Compound	Symmetry	Case	Method	Remark	Result
cubic BaPt4Cd	F-43m	using the BaPt4In cell parameters	PBEsol	-	electronic DOS in a window of about ±0.2 eV centered on the Fermi energy 0.747 states/eV per atom
cubic YZrInGa	F-43m	-	PBEsol	-	electronic DOS in a window of about ±0.2 eV centered on the Fermi energy 1.162 states/eV per atom; mean Fermi speed 2.996 10⁵ m/s
orthorhombic MgCuPdAu	Pmmm	using the MgPtPdAu cell parameters	HSE06	-	electronic DOS in a window of about ±0.2 eV centered on the Fermi energy 0.241 states/eV per atom; mean Fermi speed 9.087 10⁵ m/s
ZrHfAlC	P-3m1	-	HSE06	-	electronic DOS in a window of about ±0.2 eV centered on the Fermi energy 0.238 states/eV per atom
LaMgNi2Ga2	P-3m1	at 3 GPa	HSE06	-	electronic DOS in a window of about ±0.2 eV centered on the Fermi energy 0.448 states/eV per atom
trigonal Ga2PBi	P3m1	-	SCAN	-	electronic DOS in a window of about ±0.2 eV centered on the Fermi energy 0.143 states/eV per atom
SnWMoSe6	Cm	on the lattice of SnWMoS6	mTASK	-	electronic DOS in a window of about ±0.2 eV centered on the Fermi energy 0.117 states/eV per atom
tetragonal W5Mo	P4/mmm	using the Nb5Mo cell parameters	r2SCAN-L	-	electronic DOS in a window of about ±0.2 eV centered on the Fermi energy 0.504 states/eV per atom
hexagonal AlZr4InC2	P-6m2	using the MgZr4InC2 cell parameters	HSE06	-	electronic DOS in a window of about ±0.2 eV centered on the Fermi energy 0.226 states/eV per atom
cubic VPd2Al	Fm-3m	using the VNi2Al cell parameters	AM05	-	electronic DOS in a window of about ±0.2 eV centered on the Fermi energy 1.018 states/eV per atom; mean Fermi speed 2.745 10⁵ m/s; largest local spin magnetic moment μ_spin 0.000 μB
tetragonal SnGe7	I-42m	-	optPBE-vdW	-	electronic DOS in a window of about ±0.2 eV centered on the Fermi energy 0.027 states/eV per atom
Zr2CN	P63/mmc	on the lattice of Nb2CN	r²SCAN	-	electronic DOS in a window of about ±0.2 eV centered on the Fermi energy 0.317 states/eV per atom
tetragonal Mg2TiCu	I4/mmm	-	BLYP	-	electronic DOS in a window of about ±0.2 eV centered on the Fermi energy 0.673 states/eV per atom
Ir7Cu	Fm-3m	-	HSE12+SOC	doubtful	electronic DOS in a window of about ±0.2 eV centered on the Fermi energy 0.648 states/eV per atom
tetragonal Mn3Pt2	P4/mmm	-2% uniaxial strain parallel to [100]	AM05	not the ground state; doubtful	electronic DOS in a window of about ±0.2 eV centered on the Fermi energy 0.920 states/eV per atom; spin polarisation near the Fermi level 11.00 %; largest local spin magnetic moment μ_spin 3.583 μB
ζ′-Au5Sn	-	-	r2SCAN+D3(BJ)-ATM+SOC	-	electronic DOS in a window of about ±0.2 eV centered on the Fermi energy 0.263 states/eV per atom